Computed values

Q: What does PBEsol on HSE06 geometries give for Ti on Hf's site next to interstitial O in HfO2 (Pca21) (charge +1, spin 1/2, about C1 symmetry) (remark: this charge is never the stable one; the electron may be partly the host's own)?
A: The net spin on all the Hf atoms is 0.00 electrons, the net spin on all the O atoms is 1.00 electrons and the net spin on all the Ti atoms is -0.01 electrons.

Q: What does DFT-HSE06 give for the Sc–Sc complex (ScHf–ScHf) in HfZrO$_{4}$ (#7) (polar orthorhombic phase, Hf and Zr in alternate (001) planes, charge -1, spin 1/2, about C1 symmetry) (remark: this charge is never the stable one)?
A: The net spin on all the Hf atoms is 0.00 electrons, the net spin on all the O atoms is 1.04 electrons, the net spin on all the Sc atoms is -0.02 electrons and the net spin on all the Zr atoms is -0.02 electrons.